Computed values

theta-aluminum(III) oxide [C2/m], missing O atom (V_O), on the O site with 3 Al neighbours at a mean 1.83 Å, net spin 0 μB at charge +2 and 1 μB at charge +1 by DFT-r2SCAN (remark: one charge is never the lowest (negative U); this method missed its lab check) -> (+2/+1) level relative to the valence band maximum 2.64 eV, (+2/+1) level's depth below the conduction band minimum 2.93 eV